PBE predicts that BiMn2O5 in Pbam has a static dielectric constant of 31.4.
As measured, Dy3Ga5O12 (Ia-3d) has a static permittivity of 12.15 (ceramic, at 14.6 GHz). LDA gives dysprosium gallium garnet (Dy₃Ga₅O₁₂) a static dielectric constant of 12.6.
In the lab, CuCaP2O7 (P21/c) shows a static permittivity of 7.33 (ceramic, at microwave frequency). RPBE gives monoclinic CuCaP₂O₇ in P2₁/c a static dielectric constant of 9.8.
Measurements on KCl (Fm-3m) find a static permittivity of 4.64. r2SCAN0 predicts that rock salt potassium chloride in Fm3̄m has a static dielectric constant of 4.7.